Simulation summary

## LiCoN in Pnma
r²SCAN results
Bader partial charge averaged over Li sites: 0.87 e
Bader partial charge averaged over Co sites: 0.61 e
Bader partial charge averaged over N sites: -1.48 e